Calculated properties

At the LDA (VWN) level, Cs2CuGaCl6 (Fm-3m) (remark: doubtful) shows a density of states N(E) averaged over approximately EF ± 0.2 eV of 0.102 states/eV per atom.
At the WC level, B₄HfTi (P6/mmm) (uniaxial [0001] strain of +3.6%, laterally clamped) shows a density of states N(E) averaged over approximately EF ± 0.2 eV of 0.118 states/eV per atom, an E(ε) − E(0) of 15.76 meV atom⁻¹ and an applied uniaxial stress (σ > 0 for tension) of 15.28 GPa.
According to vdW-DF-cx, MoCr6Co (P-6m2) has a density of states N(E) averaged over approximately EF ± 0.2 eV of 1.676 states/eV per atom.
At the DFT-PBEsol level, epsilon-Ag₃Sn (Pmmn) (biaxially strained by -2.4% in the (001) plane) (remark: doubtful: the k-mesh, or the interpolation on it, may be too coarse) shows a density of states N(E) averaged over approximately EF ± 0.2 eV of 0.280 states/eV per atom.
According to MS2, KLaHfFeO6 (F-43m) has a density of states N(E) averaged over approximately EF ± 0.2 eV of 0.347 states/eV per atom, a spin polarization near EF of -100 % and a largest local spin magnetic moment μ_spin of 1.566 Bohr magnetons.
According to PW91, Hf₃Ir (P6₃/mmc) (under an applied pressure of 5 GPa) has a density of states N(E) averaged over approximately EF ± 0.2 eV of 1.086 states/eV per atom.
According to DFT-PBE, GeNi₂Si (P2₁) has a density of states N(E) averaged over approximately EF ± 0.2 eV of 0.406 states/eV per atom.
According to LDA (VWN), CuSnO2 (I4mm) has a density of states N(E) averaged over approximately EF ± 0.2 eV of 0.572 states/eV per atom and a Fermi velocity averaged over the Fermi surface of 3.021 10⁵ m/s.
At the DFT (LDA) level, MoN₄Ti₂Zr (R3m) (biaxially strained by +2.4% in the (101̄0) plane) shows a density of states N(E) averaged over approximately EF ± 0.2 eV of 0.464 states/eV per atom.
At the PW91 level, Ge₂SiSn (R3m) shows a density of states N(E) averaged over approximately EF ± 0.2 eV of 0.053 states/eV per atom.
According to RPBE, AlGaNi₂ (P4/mmm) (biaxially strained by +2% in the (110) plane) has a density of states N(E) averaged over approximately EF ± 0.2 eV of 0.460 states/eV per atom, a Fermi velocity averaged over the Fermi surface of 6.443 10⁵ m/s, an E(ε) − E(0) of 3.933 meV atom⁻¹ and an average in-plane stress (tensile positive) of 2.466 GPa.
At the PBE+rVV10L level, AlMoW (Imm2) (under an applied pressure of 16 GPa) shows a density of states N(E) averaged over approximately EF ± 0.2 eV of 0.597 states/eV per atom and a Fermi velocity averaged over the Fermi surface of 5.118 10⁵ m/s.
At the DFT-PBE level, VW2CN2 (Cm) (-1.5% biaxial strain in the (010) plane) shows a density of states N(E) averaged over approximately EF ± 0.2 eV of 0.325 states/eV per atom, an E(ε) − E(0) of 12.09 meV atom⁻¹ and an average in-plane stress (tensile positive) of -13.61 GPa.
At the DFT-PBEsol level, Be2TaVP2 (P-6m2) shows a density of states N(E) averaged over approximately EF ± 0.2 eV of 0.802 states/eV per atom, a spin polarization near EF of 25.81 % and a largest local spin magnetic moment μ_spin of 0.694 Bohr magnetons.
At the DFT-PBEsol level, Ti (P6/mmm) (+1.6% biaxial strain in the (11-20) plane, other dimensions held) shows a density of states N(E) averaged over approximately EF ± 0.2 eV of 1.000 states/eV per atom, an E(ε) − E(0) of 7.162 meV atom⁻¹ and an average in-plane stress (tensile positive) of 4.373 GPa.
According to PBEsol+D3(BJ)-ATM, Mg₂TlZn (F4̄3m) has a density of states N(E) averaged over approximately EF ± 0.2 eV of 0.414 states/eV per atom and a Fermi velocity averaged over the Fermi surface of 12.46 10⁵ m/s.
According to DFT (r2SCAN), CsCl-type CoGa has a density of states N(E) averaged over approximately EF ± 0.2 eV of 0.525 states/eV per atom and a Fermi velocity averaged over the Fermi surface of 2.638 10⁵ m/s.
At the DFT (r2SCAN) level, HfN₂W (P6̄m2) shows a density of states N(E) averaged over approximately EF ± 0.2 eV of 0.211 states/eV per atom and a Fermi velocity averaged over the Fermi surface of 2.865 10⁵ m/s.
According to revPBE, B₃In₃Sc (R3m) (biaxially strained by +4.5% in the (0001) plane) has a density of states N(E) averaged over approximately EF ± 0.2 eV of 0.380 states/eV per atom.
At the DFT-PBE level, gold (Im3̄m) shows a density of states N(E) averaged over approximately EF ± 0.2 eV of 0.292 states/eV per atom, a Fermi velocity averaged over the Fermi surface of 13.76 10⁵ m/s and an elastic stiffness constant C44 of 54.99 GPa.
At the DFT-PBEsol level, HfZrC2 (P4/mmm) (on the lattice of HfTiC2) shows a density of states N(E) averaged over approximately EF ± 0.2 eV of 0.137 states/eV per atom, a Hill shear modulus of 227.2 GPa, a Hill Young's modulus EH of 566.9 GPa, an elastic stiffness constant C11 of 655.8 GPa, an elastic stiffness constant C12 of 297.9 GPa and an elastic stiffness constant C13 of 159.8 GPa.
At the rSCAN level, A15 V3Ge (Pm-3n) shows a density of states N(E) averaged over approximately EF ± 0.2 eV of 1.326 states/eV per atom.
According to DFT-PBE, WCTe (Cmc21) has a density of states N(E) averaged over approximately EF ± 0.2 eV of 0.488 states/eV per atom.
At the DFT (LDA) level, MoS₄Zr (P6̄m2) (remark: doubtful) shows a density of states N(E) averaged over approximately EF ± 0.2 eV of 0.197 states/eV per atom.
At the r2SCAN+rVV10 level, simple cubic Bi (Pm-3m) shows a density of states N(E) averaged over approximately EF ± 0.2 eV of 0.526 states/eV per atom and a Fermi velocity averaged over the Fermi surface of 17.84 10⁵ m/s.
At the DFT-PBE level, AlCoNi (Cm) (biaxially strained by +2% in the (001) plane) shows a density of states N(E) averaged over approximately EF ± 0.2 eV of 0.897 states/eV per atom, a spin polarization near EF of -35.89 %, a largest local spin magnetic moment μ_spin of 0.720 Bohr magnetons, an E(ε) − E(0) of 6.827 meV atom⁻¹ and an average in-plane stress (tensile positive) of 4.928 GPa.
At the DFT-PBEsol level, Sc2MoN2O2 (P-6m2) (on the lattice of Y2MoN2O2) shows a density of states N(E) averaged over approximately EF ± 0.2 eV of 0.268 states/eV per atom.
When ZrC (Fm-3m) is measured, the shear modulus is 172 GPa (single crystal, 298 K), the Young's modulus is 400 GPa (298 K), the C11 is 472 GPa (cubic, single crystal, 298 K) and the C12 is 98.7 GPa (cubic, single crystal, 298 K). At the DFT-PBEsol level, B1 zirconium carbide shows a density of states N(E) averaged over approximately EF ± 0.2 eV of 0.154 states/eV per atom, a Fermi velocity averaged over the Fermi surface of 5.583 10⁵ m/s, a Hill shear modulus of 171.0 GPa, a Hill Young's modulus EH of 413.5 GPa, an elastic stiffness constant C11 of 499.2 GPa and an elastic stiffness constant C12 of 105.2 GPa.
At the DFT-PBE level, GeIrNiSi (Pmc2₁) shows a density of states N(E) averaged over approximately EF ± 0.2 eV of 0.336 states/eV per atom.
According to revPBE, bismuth nickelate (R3c) (biaxially strained by +1.6% in the (0001) plane) has a density of states N(E) averaged over approximately EF ± 0.2 eV of 0.553 states/eV per atom, an E(ε) − E(0) of 5.065 meV atom⁻¹ and an average in-plane stress (tensile positive) of 4.111 GPa.
According to DFT-PBE, Co₃Ni₃W₂ (Amm2) (same cell size and shape as W₂Rh₃Co₃) has a density of states N(E) averaged over approximately EF ± 0.2 eV of 0.879 states/eV per atom, a spin polarization near EF of 8.00 % and a largest local spin magnetic moment μ_spin of 0.362 Bohr magnetons.
At the r2SCAN+D3(BJ) level, AuInSb₂ (P3m1) shows a density of states N(E) averaged over approximately EF ± 0.2 eV of 0.519 states/eV per atom and a Fermi velocity averaged over the Fermi surface of 6.627 10⁵ m/s.